Computed values

r2SCAN-D4/SMD//B3LYP-D4 predicts that Si nitride Si-N scission by H3PO4 (Si(OH)2F-NHSiH3 cluster, aqueous phase) (3 further explicit waters, etchant at 1 mol/L, associative path) (remark: this method missed its lab check; the change with temperature is unreliable; ωB97M-V's Si-N barriers are far below those from measured etch rates) has a log10 of the Eyring rate per bond in s⁻¹ (80 °C, 1 mol/L of etchant) of 7.2 and a log10 of the Eyring rate per bond in s⁻¹ (160 °C, 1 mol/L of etchant) of 6.3. HSE06 on r2SCAN geometries gives an O atom (bonded to 3 In; 3.22 Å from the defect) at an O vacancy holding one H (charge +1; as H on metal; the missing O was bonded to 1 In and 3 Zn; nearest metals Zn at 1.9 Å, Zn at 2.3 Å, In at 2.6 Å, Zn at 2.9 Å and Ga at 3.2 Å) in a-InGaZnO4 obtained at a quenching rate of 270 K ps⁻¹ (remark: such values missed their lab check; a learned potential made the glass; includes a lasting rearrangement of the glass) a quadrupole coupling C_Q of ¹⁷O of 5.79 MHz. LAK ΔSCF on r2SCAN geometries predicts that an In atom (neighbours O at 2.02, 2.09, 2.10 and 2.11 Å; nearest metal Zn at 3.36 Å; 2.11 Å from the defect) at an O vacancy (charge +2; the missing O was bonded to 3 In; nearest metals In at 2.1 Å, In at 2.3 Å, In at 2.5 Å, In at 2.9 Å and In at 3.4 Å) in amorphous indium gallium zinc oxide with an atomic ratio of In:Ga:Zn = 10:1:1 (remark: not checked against measurements; a learned potential made the glass; without the cell's charged background, about 0.2 eV higher per unit of positive charge) has a core-level In 3d binding-energy shift (relative to its element's mean in the defect-free film) of 0.65 eV. PBE0-D3(BJ)//ωB97X-D3(BJ) gives the gas-phase dissociation SiH3CH2SiH2Me → SiH3CH2SiHCH3 + H (parent molecule: 1,3-disilabutane) (remark: not checked against measurements) a bond dissociation energy at 0 K of 3.72 eV.